First-principles data

r2SCAN, against HSE06's band edges gives a Mn-on-Fe substitution in FeSi15H14 in P1 a defect's donor level, below the conduction-band bottom of 1.89 eV, a defect's acceptor level, above the valence-band top of 0.84 eV, a defect's deepest level, from the nearer band edge of 0.84 eV, a peak energy of the acceptor's emission of 0.94 eV and a defect's classical barrier to capture of 0.52 eV.

r2SCAN, against HSE06's band edges predicts that an Al-on-Ti substitution in Ti3O3N2 in Cmcm has a defect's donor level, below the conduction-band bottom of 1.79 eV, a defect's deepest level, from the nearer band edge of 0.94 eV, a defect's acceptor level, above the valence-band top of 0.94 eV, a defect's classical barrier to capture of 0.81 eV and a peak energy of the acceptor's emission of 1.55 eV.

r2SCAN, against HSE06's band edges gives interstitial Cl in Al2GeO5 in C2/c a defect's donor level, below the conduction-band bottom of 2.27 eV, a defect's acceptor level, above the valence-band top of 3.91 eV and a defect's deepest level, from the nearer band edge of 2.27 eV.

r2SCAN, against HSE06's band edges gives a Tl-on-Pb substitution in PZT 40/60 in Pmm2 a defect's donor level, below the conduction-band bottom of 2.76 eV, a defect's deepest level, from the nearer band edge of 0.59 eV, a defect's acceptor level, above the valence-band top of 0.59 eV and a defect's classical barrier to capture of 0.94 eV.

r2SCAN+rVV10, against HSE06's band edges gives interstitial H in Se8S in C2 a defect's donor level, below the conduction-band bottom of 0.87 eV, a defect's acceptor level, above the valence-band top of 0.85 eV, a defect's deepest level, from the nearer band edge of 0.85 eV and a formation energy of interstitial H⁺ at the valence-band top of 0.83 eV.

r2SCAN+rVV10, against HSE06's band edges predicts that interstitial H in DyInS2 in R-3m (remark: 4f levels left out) has a defect's donor level, below the conduction-band bottom of 1.09 eV, a defect's acceptor level, above the valence-band top of 0.42 eV and a defect's deepest level, from the nearer band edge of 0.42 eV.

r2SCAN, against HSE06's band edges predicts that Ni on Cu's site in CuMgBeAlS4 in Pc has a defect's donor level, below the conduction-band bottom of 2.90 eV, a defect's acceptor level, above the valence-band top of 2.87 eV, a defect's deepest level, from the nearer band edge of 1.25 eV, a peak energy of the acceptor's emission of 2.58 eV and a defect's classical barrier to capture of 5.71 eV.

r2SCAN, against HSE06's band edges gives interstitial Na in lanthanum oxide fluoride in Pnma a defect's donor level, below the conduction-band bottom of 0.79 eV and a defect's deepest level, from the nearer band edge of 0.79 eV.

r2SCAN, against HSE06's band edges gives interstitial H in Li2Ga2TiGeO8 in R3 a defect's donor level, below the conduction-band bottom of 1.23 eV, a defect's acceptor level, above the valence-band top of 4.38 eV, a defect's deepest level, from the nearer band edge of 1.23 eV and a formation energy of interstitial H⁺ at the valence-band top, from H2 gas of -2.38 eV.

r2SCAN+rVV10, against HSE06's band edges gives S on Cl's site in HfMo3Cl10 in C2/m a defect's donor level, below the conduction-band bottom of 3.56 eV, a defect's acceptor level, above the valence-band top of 1.51 eV, a defect's deepest level, from the nearer band edge of 1.51 eV, a peak energy of the acceptor's emission of 1.98 eV and a defect's classical barrier to capture of 2.44 eV.

r2SCAN, against HSE06's band edges predicts that the O vacancy in Ca2Mg2ThGe3O12 in I41/acd has a defect's donor level, below the conduction-band bottom of 2.54 eV and a defect's deepest level, from the nearer band edge of 2.54 eV.

r2SCAN, against HSE06's band edges gives a P-on-S substitution in Li4MgZn2S5 in P-4m2 a defect's donor level, below the conduction-band bottom of 3.03 eV, a defect's acceptor level, above the valence-band top of 1.34 eV, a defect's deepest level, from the nearer band edge of 1.34 eV and a defect's classical barrier to capture of 1.35 eV.

r2SCAN+rVV10, against HSE06's band edges gives interstitial H in ScAlTe3 in Cmc21 a defect's donor level, below the conduction-band bottom of 0.78 eV, a defect's acceptor level, above the valence-band top of 0.58 eV, a defect's deepest level, from the nearer band edge of 0.58 eV and a formation energy of interstitial H⁺ at the valence-band top of 0.98 eV.

r2SCAN, against HSE06's band edges gives a Sb-on-S substitution in CuZn2AlS4 in Pc a defect's donor level, below the conduction-band bottom of 2.59 eV, a height of Sb's acceptor level above the valence-band top of 1.55 eV and a defect's deepest level, from the nearer band edge of 1.55 eV.

r2SCAN, against HSE06's band edges predicts that a B-on-Si substitution in BaGeSi5N8 in Cc has a defect's donor level, below the conduction-band bottom of 3.58 eV, a defect's acceptor level, above the valence-band top of 1.61 eV and a defect's deepest level, from the nearer band edge of 1.61 eV.

a hydrogen-like model (on r2SCAN+rVV10's band mass) gives interstitial H in Y2CI2 in R-3m (remark: a hydrogen-like estimate) a defect's donor level, below the conduction-band bottom of 0.02 eV and a defect's deepest level, from the nearer band edge of 0.02 eV.

r2SCAN, against HSE06's band edges predicts that interstitial H in aluminium antimonide in P42/mnm has a defect's donor level, below the conduction-band bottom of 0.77 eV, a defect's acceptor level, above the valence-band top of 0.57 eV, a defect's deepest level, from the nearer band edge of 0.57 eV and a formation energy of interstitial H⁺ at the valence-band top of 1.20 eV.

r2SCAN, against HSE06's band edges predicts that interstitial H in Y3AlO6 in Cmc21 has a defect's donor level, below the conduction-band bottom of 2.63 eV, a defect's acceptor level, above the valence-band top of 3.45 eV, a defect's deepest level, from the nearer band edge of 2.63 eV and a formation energy of interstitial H⁺ at the valence-band top, from H2 gas of -1.63 eV.

r2SCAN+rVV10, against HSE06's band edges gives interstitial H in MgGa4SnTe4I4 in P3m1 a defect's donor level, below the conduction-band bottom of 1.00 eV, a defect's acceptor level, above the valence-band top of 0.30 eV, a defect's deepest level, from the nearer band edge of 0.30 eV and a formation energy of interstitial H⁺ at the valence-band top, from H2 gas of 1.22 eV.

r2SCAN+rVV10, against HSE06's band edges gives interstitial H in arsenic(III) selenide in C2/m a defect's donor level, below the conduction-band bottom of 0.35 eV, a defect's acceptor level, above the valence-band top of 0.71 eV, a defect's deepest level, from the nearer band edge of 0.35 eV and a formation energy of interstitial H⁺ at the valence-band top of 0.82 eV.

a hydrogen-like model (on r2SCAN's band mass) gives interstitial H in Ag2HgSiSeS3 in Cm (remark: a hydrogen-like estimate) a defect's donor level, below the conduction-band bottom of 0.01 eV and a defect's deepest level, from the nearer band edge of 0.01 eV.

r2SCAN+rVV10, against HSE06's band edges predicts that interstitial H in Sn3O2I2 in Pnma has a defect's donor level, below the conduction-band bottom of 0.77 eV, a defect's acceptor level, above the valence-band top of 1.25 eV, a defect's deepest level, from the nearer band edge of 0.77 eV and a formation energy of interstitial H⁺ at the valence-band top of 0.27 eV.

r2SCAN, against HSE06's band edges gives a P-on-S substitution in Nd3BeAlSe3S4 in P63mc (remark: 4f levels left out) a defect's donor level, below the conduction-band bottom of 2.34 eV, a dopant acceptor level above the valence-band top of 0.98 eV and a defect's deepest level, from the nearer band edge of 0.98 eV.

r2SCAN+rVV10, against HSE06's band edges predicts that an As-on-Se substitution in Sr3CaSe4 in Cmmm has a defect's donor level, below the conduction-band bottom of 2.78 eV, a dopant acceptor level above the valence-band top of 1.18 eV and a defect's deepest level, from the nearer band edge of 1.18 eV.

r2SCAN+rVV10, against HSE06's band edges predicts that interstitial H in MgBe2Te2Se in P3m1 has a defect's donor level, below the conduction-band bottom of 2.06 eV, a defect's acceptor level, above the valence-band top of 0.86 eV, a defect's deepest level, from the nearer band edge of 0.86 eV and a formation energy of interstitial H⁺ at the valence-band top of 1.11 eV.

r2SCAN, against HSE06's band edges predicts that Fe on Al's site in Sr2Al2S5 in Cmcm has a defect's donor level, below the conduction-band bottom of 3.10 eV, a defect's deepest level, from the nearer band edge of 1.72 eV and a defect's acceptor level, above the valence-band top of 1.88 eV.

r2SCAN, against HSE06's band edges predicts that interstitial Na in chrysoberyl (beryllium aluminum oxide) has a defect's donor level, below the conduction-band bottom of 1.13 eV and a defect's deepest level, from the nearer band edge of 1.13 eV.

r2SCAN+rVV10, against HSE06's band edges predicts that interstitial H in Y2Te2S in R-3m has a defect's donor level, below the conduction-band bottom of 0.64 eV, a defect's acceptor level, above the valence-band top of 0.47 eV, a defect's deepest level, from the nearer band edge of 0.47 eV and a formation energy of interstitial H⁺ at the valence-band top of 0.76 eV.

r2SCAN, against HSE06's band edges gives interstitial H in lanthanum orthovanadate in I41/a a defect's donor level, below the conduction-band bottom of 1.42 eV, a defect's acceptor level, above the valence-band top of 4.64 eV, a defect's deepest level, from the nearer band edge of 1.42 eV and a formation energy of interstitial H⁺ at the valence-band top, from H2 gas of -1.88 eV.

r2SCAN, against HSE06's band edges gives a K-on-Sr substitution in SrPbW2O8 in I-4 a defect's donor level, below the conduction-band bottom of 4.16 eV, a defect's acceptor level, above the valence-band top of 0.65 eV and a defect's deepest level, from the nearer band edge of 0.65 eV.

r2SCAN, against HSE06's band edges predicts that interstitial Cu in Al4Si3O12 in I-42d has a defect's donor level, below the conduction-band bottom of 1.09 eV and a defect's deepest level, from the nearer band edge of 2.24 eV.

r2SCAN, against HSE06's band edges predicts that a Sb-on-S substitution in BaZnS2 in Pnma has a defect's donor level, below the conduction-band bottom of 2.05 eV, a height of Sb's acceptor level above the valence-band top of 1.49 eV and a defect's deepest level, from the nearer band edge of 1.39 eV.